With r2SCAN+U shifted to the HSE06 gap, we obtain for monoclinic Ag3Cr(PO4)2 (C2/m) a threshold energy for direct absorption of 1 per micrometer of 4.00 eV, a calculated optical absorption onset relative to E_g of 0.66 eV, a threshold energy for direct absorption of 10 per micrometer of 4.65 eV, a direct contribution to the absorption coefficient at 589 nm of 0.00 per μm and a maximum theoretical PV efficiency for a 0.5-micrometer-thick absorber (direct absorption only) of 0.1 %.
Calculations on cubic NiRhCuZn (F-43m) with DFT-r2SCAN yield a d ln M/d ln V of 1.30 and a hydrostatic bulk modulus of 187 GPa.
Calculations on trigonal CsRb2Bi2Br9 (P-3m1) with r2SCAN+rVV10 yield an energy separation between the two highest valence bands of 0.54 eV.
Calculations on Rb2MnSiS4 (Fddd) with r2SCAN+rVV10 yield a modulus of the manganese nuclear quadrupole coupling e²Qq/h of 24.4 MHz, a highest Mn NQR frequency of 7.33 MHz, a principal EFG component V_zz at the Si site of -0.175 ×10²¹ V/m², a Si-site field-gradient asymmetry parameter of 0.17, a principal EFG component V_zz at the S site of 9.52 ×10²¹ V/m² and a S-site field-gradient asymmetry parameter of 0.53.
With DFT-r2SCAN, we obtain for orthorhombic Sc4Ni3Rh (Pmmm) a C11 of 198 GPa, a C12 of 88.2 GPa, a C13 of 87.5 GPa, a C22 of 197 GPa, a C23 of 87.3 GPa and a C33 of 195 GPa.
Calculations on AgZn2In (Cm) with DFT-r2SCAN yield a ΔH_f of 0.06 eV atom⁻¹.
With DFT-r2SCAN, we obtain for cubic PtInSn (F-43m) a bare conduction-electron plasma energy E_p of 6.79 eV, a lowest plasmon energy ħω_pl of 13.53 eV, a −Re(ε)/Im(ε) at a wavelength of 633 nm of 0.09, a solar absorptance of an opaque sample of 35 %, a luminous transmittance of a 10 nm thick film of 27 % and a mean imaginary part of the interband dielectric function from 800 to 2500 nm of 20.
With r2SCAN + SOC, we obtain for trigonal Cs3RbW2S8 (P-3m1) a SOC-induced valence-band spin splitting of 0.00 meV, a valence-band spin-splitting strength α_v of 0.00 eV Å, a conduction-band spin splitting Δ_c of 0.00 meV and a conduction band spin splitting parameter α_c of 0.00 eV Å.
With DFT-r2SCAN, we obtain for rhombohedral AgZn6Ga8 (R-3) a bandwidth of hyperbolic dispersion of 0.00 eV and a mean imaginary part of the interband dielectric function from 800 to 2500 nm of 93.
With r2SCAN+U+rVV10, we obtain for triclinic HgTiCl3 (P-1) an in-plane electron mass of 10 m0, a m*_DOS (electrons) of 11 m0, an effective density of states at the conduction band edge at room temperature of 8.9e+20 cm⁻³, an energy separation to the next conduction band of the same spin of 0.00 eV, a m_h* of 0.60 m0 and a hole effective mass parallel to the layers of 0.40 m0.
Calculations on trigonal Ag5In2O6 (P-31m) with DFT-r2SCAN yield a wavelength of the dip in reflectivity of 400 nm and a reflectivity at the dip of 17 %.
With r2SCAN+U, we obtain for MgFeGa4O8 (Cm) a mean net atomic charge of Mg from Bader analysis of 1.75 e, a mean net atomic charge of Fe from Bader analysis of 1.45 e, a mean net atomic charge of Ga from Bader analysis of 1.97 e and a mean net atomic charge of O from Bader analysis of -1.39 e.
Calculations on orthorhombic WOTe7Cl5 (Pcca) with r2SCAN+rVV10 yield a W spin moment magnitude (with SOC) of 0.29 μB.
Calculations on monoclinic Ca2(O2)Cl3 (C2/m) with r2SCAN shifted to the HSE06 gap yield a threshold energy for direct absorption of 1 per micrometer of 3.68 eV, a calculated optical absorption onset relative to E_g of 0.08 eV, a threshold energy for direct absorption of 10 per micrometer of 7.69 eV, a direct contribution to the absorption coefficient at 589 nm of 0.00 per μm and a maximum theoretical PV efficiency for a 0.5-micrometer-thick absorber (direct absorption only) of 0.2 %.
Calculations on monoclinic Rh8PdPt2 (C2/m) with DFT-r2SCAN yield a DOS at the Fermi level (SOC included) of 1.45 per eV per atom.
With DFT-r2SCAN, we obtain for Sr2Au3Zn4In (P-4m2) a number of 5d electrons per gold atom in filled states of 9.8, a gold 5d band centre (filled states only, Fermi level at zero) of -4.85 eV, a number of 3d electrons per zinc atom in filled states of 10, a zinc 3d band centre (filled states only, Fermi level at zero) of -7.52 eV, a number of 5s electrons per indium atom in filled states of 1.6 and an indium 5s band centre (filled states only, Fermi level at zero) of -5.57 eV.
Calculations on Ba2WO3F4 (Cc) with DFT-r2SCAN yield a conduction-band effective mass along c of 0.72 m0, an electron mass parallel to the b-axis of 38 m0 and an electron effective mass perpendicular to the bc plane of 40 m0.
With DFT-r2SCAN, we obtain for monoclinic Na3BiSc2Se6 (C2/m) a shortest Sc–Se distance of 2.74 Å, a shortest Bi–Se distance of 2.91 Å and a shortest Na–Se distance of 2.91 Å.
With DFT-r2SCAN, we obtain for rhombohedral Ba3BiO6 (R-3) a T_Curie of 85 K, a mean-field critical temperature of 113 K, a Weiss temperature θ_W of 113 K and a spin wave (SW) bandwidth W_SW of 518 meV.
Calculations on tetragonal CeZnGeO (P4/nmm) with DFT-r2SCAN yield a number of 4s electrons per germanium atom in filled states of 1.6, a germanium 4s band centre (filled states only, Fermi level at zero) of -8.48 eV, a number of 4p electrons per germanium atom in filled states of 3.5, a germanium 4p band centre (filled states only, Fermi level at zero) of -2.40 eV, a number of 2p electrons per oxygen atom in filled states of 4.6 and an oxygen 2p band centre (filled states only, Fermi level at zero) of -4.85 eV.
With r2SCAN+U+rVV10 shifted to the HSE06 gap, we obtain for CsMnScCl6 (P312) a refractive index perpendicular to the c axis at 589 nm of 1.70 and a refractive index along the c axis at 589 nm of 1.69.
Calculations on tetragonal La4Zn3Bi8 (I-42m) with r2SCAN+rVV10 (remark: metallic, and in good metals electrons carry most of the heat) yield a Pugh ratio (K/G) of 1.86, a longitudinal sound velocity v_L of 3.21 km s⁻¹, a v_t of 1.79 km s⁻¹, a mean sound speed of 2.00 km s⁻¹, a θ_Debye of 193 K and a minimum lattice thermal conductivity κ_min of 0.40 W/(m K).
Calculations on triclinic Hg2ReO5 (P-1) with r2SCAN+rVV10 yield a C11 of 44.8 GPa, a C12 of 22.7 GPa, a C13 of 27.3 GPa, a C22 of 47.3 GPa, a C23 of 34.4 GPa and a C33 of 65.6 GPa.
Calculations on monoclinic SrAgNiF6 (P2_1/c) with r2SCAN+U yield a d ln M/d ln V of 0.28 and a hydrostatic bulk modulus of 67.6 GPa.